Computed values

## ReSe4V, 2D form, with the lattice vectors of VReS4
DFT-r2SCAN results
average nearest-neighbor distance: 2.446 Å
thickness between the outermost atoms: 3.338 Å
⟨d⟩ from the Se site to its 3 NNs: 2.458 Å